Calculated properties

crystal; case; functional; shortest bond from adsorbate C to surface W [Å]
benzene adsorbed on bare W(110); coverage 0.88 per nm², intact; rev-vdW-DF2; 2.20